At the r2SCAN+rVV10//rev-vdW-DF2 level, Cp ligand loss from Al(CH₃CH(CH₂)CH₃)2(Cp)* to give Al(CH₃CH(CH₂)CH₃)2* and adsorbed Cp on the Al/Ir-terminated (110) surface of IrAl (remark: the same calculation in rev-vdW-DF2 missed its lab check; an adsorbate's ring lies on the surface, and has nearly left its metal) shows an energy barrier for the surface reaction from the adsorbed initial state of 0.55 eV. At the optB88-vdW//rev-vdW-DF2 level, bond scission SiCl₄* → SiCl₃* + Cl* on Ru/Si-terminated CsCl-structure RuSi(110) bearing 6.2 coadsorbed CO per nm² (periodic surface cell of 0.97 square nanometres) (remark: the same calculation in rev-vdW-DF2 missed its lab check on clean surfaces' barriers; DFT didn't follow the whole path; the clean surface's value is doubtful) shows a change in apparent activation energy relative to the clean surface, both measured from the gas phase of 0.37 eV. At the harmonic transition-state theory on r2SCAN+rVV10//rev-vdW-DF2 level, the reaction Ni(tmeda)Cl2* → Ni(CH3N(CH2)CH2CH2N(CH3)CH3)Cl2* + H* on Al/Ni-terminated NiAl(110) precovered with 3.0 CH3CH(CH2)CH3 per nm² (1.64 nm² cell, tmeda: tetramethylethylenediamine) (remark: the same calculation in rev-vdW-DF2 missed its lab check on clean surfaces' barriers; the barrier may be far too high, as the path may not begin at the reactant's lowest pose; the barrier may be too low, as DFT didn't follow the whole path; may be too fast, as any rise to the separated fragments isn't counted; may be bound too weakly, as this method favours another spin) shows a log10 of the forward rate coefficient in s⁻¹ at 200 °C of -3.5, a log10 of the forward rate coefficient in s⁻¹ at 300 °C of -0.8, a log10 of the forward rate coefficient in s⁻¹ at 400 °C of 1.1 and a log10 γ (reaction probability per gas-phase collision with the surface, no blocking by the layer, 300 °C) of -10.5. At the HSE06-D3(BJ)//r2SCAN+rVV10 with a ωB97M-V cluster correction level, the etch step (*O)3Si(OH) + HF(g) + HF(g) → (*O)3SiF + HF(g) + H2O(g) (HF replacing OH, with a second HF as the proton's relay) on amorphous SiO2 with 1.4 free OH per nm² (at the Si that starts bonded to O at 1.62, O at 1.64, O at 1.64 and O at 1.66 Å, whose 1.62 Å bond breaks, 1.45 nm² cell) (remark: not checked against measurements; one patch of a glass that a learned potential made; one site of one small amorphous model; the surface is metastable, as it has a lower form) shows a ΔE_ads of the co-adsorbed reactant pair (negative if favorable) of -1.19 eV. At the RPBE//r2SCAN+rVV10 level, the reaction Ga* + Htfac(g) → Ga(tfac)* + H* (on O) (tfac = trifluoroacetylacetonate) at a top Ga atom (originally bonded to 3 O) on bare (010) surface of β-Ga₂O₃ (in-plane supercell area: 1.37 nm2) (remark: not checked against measurements; a state may be metastable; the surface is metastable, as it has a lower form) shows a reaction energy of ligand uptake of -1.94 eV. According to r2SCAN meta-GGA, an additional Ar atom in a-TaN (in one cell, at the highest saddle of the easiest endless path, with nearby atoms Ta 2.41, Ta 2.43, N 2.45, Ta 2.47, N 2.48, N 2.56, Ta 2.57, N 2.60 Å away) (remark: a learned potential made the glass; no mode is imaginary here, as the unstable one also moves the host) has a lowest of the three local vibrational mode (LVM) frequencies of Ar in the frozen host of 46 cm^-1, an intermediate of the three vibrational eigenfrequencies of the Ar atom in a static host of 329 cm^-1 and an Ar vibrational frequency (frozen host, highest of three modes) of 387 cm^-1. According to LAK on r2SCAN geometries, an In atom (bonded to 4 O and 1 H; to 5 O without the defect; 1.95 Å from the defect) at an O vacancy holding one H (charge +1; as H on metal; the missing O was bonded to 1 In and 2 Ga; nearest metals Ga at 1.7 Å, In at 2.2 Å, Ga at 2.4 Å, In at 3.2 Å and Ga at 3.6 Å) in amorphous In-Ga-O with In:Ga = 1:2 (remark: such values missed their lab check, which had only other elements; a learned potential made the glass) has a QCC C_Q for In-115 of -93 MHz. At the LAK on r2SCAN geometries level, an O atom (bonded to 3 Ga; to 2 Ga without the defect; 3.86 Å from the defect) at interstitial H (charge -1; as a hydroxyl; nearest metals Ga at 2.3 Å, Ga at 2.7 Å, Ga at 2.7 Å, Ga at 2.7 Å and In at 2.8 Å) in amorphous In-Ga-O with In:Ga = 1:5 (remark: such values missed their lab check; a learned potential made the glass; metals trap two of the electrons, and in HSE06 such forms are almost never as stable as charge +1; includes a lasting rearrangement of the glass) shows a ¹⁷O quadrupolar coupling constant C_Q of 4.66 MHz. At the rev-vdW-DF2 level, the elementary step CCHC(CC)CC* → CCHCCC* + C2* on RuAl(110) with mixed Al/Ru termination (remark: not checked against measurements) shows a reaction energy for separately adsorbed reactants and products of 0.30 eV. According to rev-vdW-DF2//r2SCAN+rVV10, the removal of one surface atom as NO(g) on (100) face of cubic TaN carrying 10.4 adsorbed oxygen atoms per nm², with no adsorbates beforehand (in-plane supercell area: 0.77 nm2) (remark: not checked against measurements; a lower structure may exist; a rebuilt layer, which a real surface needn't reach; an upper bound; r2SCAN+rVV10's magnetism here may be an artefact; the slab may be too thin; the starting surface has a lower form) has a ΔE_rem (minimum over sites found, any ligands supplied by the surface) of 7.83 eV. According to r2SCAN meta-GGA, P substituting for Si at the (101) twin boundary in C54 TiSi2 (one solute atom per 0.80 nm², with a the shortest axis and c the longest) (remark: not checked against measurements) has an impurity segregation energy at the most favourable site with respect to a substitutional lattice site in bulk TiSi₂ (negative = exothermic) of 0.10 eV. According to HSE06 on r2SCAN geometries, the nearest metal to an H on metal at interstitial H (charge -1) in non-crystalline InGaZnO₄ (remark: such values missed their lab check; a learned potential made the glass; some sites include a lasting rearrangement of the glass; most sites probably have a lower form) has an absolute ⁶⁷Zn C_Q (mean of 31 sites where that metal is Zn) of 20.6 MHz, a ⁶⁷Zn NMR quadrupolar coupling magnitude abs(C_Q), lowest of 31 Zn sites of 9.9 MHz, a largest absolute ⁶⁷Zn quadrupole coupling constant C_Q among 31 sites occupied by Zn of 36.5 MHz, a variability (1 SD) in the magnitude of the ⁶⁷Zn QCC (C_Q) across 31 Zn-occupied sites of 6.9 MHz and an average absolute quadrupolar coupling constant C_Q of Zn-67, 19 sites bonded to 3 O and 1 H of 22.4 MHz. At the r2SCAN+rVV10 on rescaled r2SCAN geometries level, Cl in an interstitial position (Clᵢ) in Ni₃Si in Pm-3m, No. 221 (secondary low-lying site, Cl bonded to 6 Ni, Ni sublattice distorted off its ideal sites, 1.15 Å from the nearest unrelaxed Ni site) (remark: not checked against measurements; the small cell strains the interstitial, raising its energy) shows an energy relative to the most stable r2SCAN site (Cl with 6 Ni neighbors) excluding zero-point energy of 0.08 eV. According to PBEsol on rescaled r2SCAN geometries, the C-S pair (interstitial C and S on Ru's site) in Ru in P63/mmc (96-site supercell, 2.45 Å apart, sharing no host neighbours, C beside 5 Ru) (remark: not checked against measurements; the interaction reaches far, so further shells and periodic images may matter) has an E_bind (> 0 attractive, < 0 repulsive) of 0.484 eV. According to LAK on r2SCAN geometries, an O atom (bonded to 1 In, 1 Ga and 1 Zn at 1.81 to 2.08 Å) in non-crystalline In–Ga–Zn oxide with [In]:[Ga]:[Zn] = 1:4:1 (non-defective cell, melt-quench realization 4) (remark: such values missed their lab check; a learned potential made the glass) has a ¹⁷O quadrupolar coupling constant C_Q of 4.85 MHz. According to r2SCAN+rVV10, an O atom (bonded to C, and to Hf of the surface; one of 2 alike) of intact adsorbed Cr(CO)6 on HfO₂(-111) (monoclinic, hydroxylated, 2.3 terminal OH nm⁻² + 2.3 bridging OH nm⁻²) (adsorbed at a surface density of 0.76 × 10¹⁴ per cm²) (remark: a bond of the surface opens) has a bonded O–C distance of 1.17 Å, an O–Hf bond length to the surface of 2.58 Å and a z − z(top heavy atom of the adsorbate-free surface) of 0.6 Å. At the r2SCAN molecular dynamics level, the recoil ejection of SiI from the surface of H-passivated Si(100)-2×1 (one H on every dimer atom) after H-to-I exchange at an areal density of 1.7 nm⁻² (kick along the outward normal to the group SiI as a whole, which has 3 Si-Si bonds to the surface and whose Si lies 2.28 Å below the highest atom, 1.18 nm² cell at 0 K, one trajectory after a recoil of 31.24 eV, the departing fragment being the kicked atoms with any ligands that hung on them, less any that have broken away) shows a vertical rise of the escaping fragment at 8.52 fs of 0.53 Å, a vertical rise of the escaping fragment at 17.23 fs of 1.05 Å, a vertical rise of the escaping fragment at 26.05 fs of 1.57 Å, a vertical rise of the escaping fragment at 34.98 fs of 2.07 Å, a vertical rise of the escaping fragment at 44.05 fs of 2.56 Å and a vertical rise of the escaping fragment at 53.26 fs of 3.06 Å. According to PBEsol on HSE06 geometries, F on O's site next to Sc on Mg's site in MgO in Fm-3m (charge 0, spin 1, about Cs symmetry, nucleus: Mg with 5 O at 2.03 to 2.14 Å, 2.93 Å from the atom with the most spin, mean of 2 alike) (remark: the ground state is unsure; not a gapped ground state in this method) has a magnesium-25 quadrupole coupling constant eQV_zz/h of -2.07 MHz and a N↑ − N↓ in the atom's Voronoi cell of 0.150 electrons. According to HSE06 hybrid DFT, a V_As defect in the vicinity of the interface between HfO₂ and the Ga-terminated (001) surface of GaAs (GaAs side of interface 1 (upper cation-terminated (001) face, against HfO₂), 4.7 Å deep, coordinated by 4 Ga) (remark: one site in one model; the defect moves or rebonds away from this site; this method missed its lab check) has an isotropic hyperfine coupling constant A_iso of the 69Ga nucleus with the most spin density, charge state -2 of 756.4 MHz. At the rev-vdW-DF2 level, a single Na adatom on clean tetragonal W₂N(001) (β-Mo₂N structure) (remark: the same calculation in r2SCAN+rVV10 missed its lab check on metal adatoms; the surface is metastable, as it has a lower form) shows an E_ads (vs. isolated atom, negative = bound) of -1.727 eV. At the RPBE//r2SCAN+rVV10 level, the etch step (*Si)SiF3 + F2(g) → *SiF + SiF4(g) (F2 breaking the last Si-Si back bond; once the site has reacted with 2 F2) on Si0.5Ge0.5(100)-(2×1), with one F on each dimer atom (at a site where one Si atom starts bonded to F at 1.56, F at 1.59, F at 1.60, Si at 2.34 Å, 1.22 nm² cell) (remark: not checked against measurements; one random arrangement of the alloy) shows an adsorption energy before reaction (negative if bound) of 0.19 eV. At the ωB97X-D3(BJ) level, the pre-reaction complex of the gas-phase silylation GaF₃ + Si₂Cl₆ → Ga(SiCl₃)F₂ + SiCl₃F (spin singlet) shows an entropy difference ΔS vs. free reactants (298 K, 1 bar) of -152.6 J/(mol K), a Ga···Cl separation in the additional bonding contact between the reactants of 2.43 Å, a MBO of the extra Ga–Cl bond between the two reactants of 0.39 and a sum of Hirshfeld charges on the atoms of the first reactant of -0.24 e. At the r2SCAN+rVV10 level, one HF molecule in glassy GeS₂ (at the bottleneck of one simulation cell, centered 2.37 Å from the nearest atom of the unperturbed glass, shortest guest–host contact H···S 2.02 Å) (remark: a learned potential made the glass) shows a hopping distance for the barrier crossing of 3.8 Å, a net displacement of the most displaced host atom in the barrier-crossing event of 0.3 Å, an E_TS − E(shallower site) for that single hop at coarser settings of 0.18 eV and a single-jump E_a from the more stable side (coarser settings) of 0.27 eV. According to HSE06 band edges on the r2SCAN+rVV10 line-up, a shorted capacitor of polar (Pca21) Hf0.5Zr0.5O2 (001) on Ti-ended TiN(111) and under Au(111) (8 cation planes thick, ordered alloy, rock-salt TiN and fcc Au strained to fit the film, abrupt single-domain model, polarization counted from cubic fluorite, polarized toward the top interface) (remark: this method missed its lab check; an electrode reconstructed) has an n-type Schottky barrier with polarisation pointing away from the interface of 1.71 eV, a Schottky barrier for electrons Φ_Bn (P toward the contact) of 3.89 eV, a hole injection barrier at the electrode from which the polarization points away of 4.15 eV and a hole barrier height for polarization directed toward the interface of 1.97 eV.